Q: What does rev-vdW-DF2 give for CH$_{2}$CCHC(CH$_{2}$)OH/ScSi(010) (Sc/Si-terminated, axis convention c < a < b)?
A: The shortest bond from adsorbate C to surface Sc is 2.33 Å, the shortest bond from adsorbate O to surface Sc is 2.37 Å, the longest C-C bond length within the adsorbate is 1.46 Å and the C-O bond length within the adsorbate is 1.42 Å.

Q: What does r2SCAN+rVV10//rev-vdW-DF2 give for solid W(C9H12)(CO)3 (C9H12 has SMILES [CH2-]CCC[c-]1cccc1) (molecular solid, space group: P21/c, formula units per primitive cell: 4) (remark: the same calculation in rev-vdW-DF2 missed its lab check on differences between like compounds)?
A: The static sublimation energy (no vibrations) is 115.3 kJ/mol and the sublimation enthalpy at 298 K (estimated as the static energy minus 2RT) is 110.3 kJ/mol.